Simulation summary

At the DFT-PBEsol level, a Zn5Pd(010) slab (space group #65) (5.8 Å thick film) shows a surface energy γ of 1.29 J m-2.

According to DFT-PBEsol, the (11-20) surface of layered LiRhO2 (space group R-3m) (6.1 Å film) has a surface energy γ of 2.11 J m-2.

According to MACE-MPA-0 (machine-learned potential), an Au2HoSi2(100) slab (space group #139) (8.5 Å thick film) has a surface energy γ of 0.99 J m-2.

At the DFT-r2SCAN level, an ordered Ga0.5Al0.5BP2(010) slab (space group #8) (7.0 Å thick film) shows a surface energy γ of 1.00 J m-2.